Formula & Symmetry & System & Method & r_min(Rh–Te), charge state q = +2 [Å] & Rh displacement from the ideal lattice site, charge state +2 [Å] & r_min(Rh–Te), charge state q = 0 [Å] & Rh displacement from the ideal lattice site, charge state 0 [Å] & r_min(Rh–Te), charge state q = -1 [Å] & Rh displacement from the ideal lattice site, charge state -1 [Å] \\
\hline
cubic ordered Mg0.75Cd0.25Te & #215 & Rh-on-Mg substitution, alloy with an ordered atomic arrangement & r2SCAN+rVV10 & 2.57 & 0.11 & 2.68 & 0.00 & 2.67 & 0.28 \\